Simulation summary

Formula & Space group & Case & Method & Remark & Result \\
\hline
Ga3N2P & P3m1 & Ge(Ga) (site 3 of 6), 1 in every 18 substituted & LAK & - & density of states within about 0.4 eV of the Fermi level 0.100 states/eV per atom \\
SbAs7 & Pm & - & PBE & doubtful & density of states within about 0.4 eV of the Fermi level 0.136 states/eV per atom \\
Hf2TiSe6 (hafnium titanium selenide) & C2/m & - & PBE+D3(BJ) & - & density of states within about 0.4 eV of the Fermi level 0.211 states/eV per atom \\
SnReS3Se & P3m1 & W(Sn), 1 in every 4 substituted & SCAN & - & density of states within about 0.4 eV of the Fermi level 0.366 states/eV per atom \\
MoVS2Se2 & P3m1 & - & PBE+D3(BJ) & - & density of states within about 0.4 eV of the Fermi level 0.296 states/eV per atom; spin polarisation near the Fermi level -19.87 %; largest spin moment on one atom 0.741 μB \\
CuAl7 & R-3m & neutral Al vacancy (site 3 of 4), 32-atom cell & PBE & - & density of states within about 0.4 eV of the Fermi level 0.394 states/eV per atom \\
TaRe & Cmmm & Ag substituting for Re, 1 in 16 & PBE & - & density of states within about 0.4 eV of the Fermi level 0.562 states/eV per atom \\
TlAuP2 (thallium gold phosphide) & R3m & - & r2SCAN+rVV10 & - & density of states within about 0.4 eV of the Fermi level 0.542 states/eV per atom \\
TaNb2C3 (tantalum niobium carbide) & P2/m & W(Ta), 1 in every 4 substituted & PBEsol & - & density of states within about 0.4 eV of the Fermi level 0.347 states/eV per atom \\
YB6 & Pm-3m & La substituting for Y, 1 in 4 & r2SCAN & - & density of states within about 0.4 eV of the Fermi level 0.119 states/eV per atom \\
ZrTi2N3 & I4/mmm & W substituting for Ti, 1 in 10 & PBE & - & density of states within about 0.4 eV of the Fermi level 0.413 states/eV per atom \\
ordered Hf1.5Zr0.5Mo0.5W0.5N3 & R3 & - & PBEsol & - & density of states within about 0.4 eV of the Fermi level 0.399 states/eV per atom; energy of mixing from Hf3ZrMo2N6 and Hf3ZrW2N6 in the R3 structure -1.400 meV/atom \\